Simulation summary

## triclinic Sr3Zn8Ga3 (space group P-1, triclinic), neutral zinc self-interstitial, 28 atoms per supercell
r²SCAN results
maximum host-atom displacement: 2.208 angstrom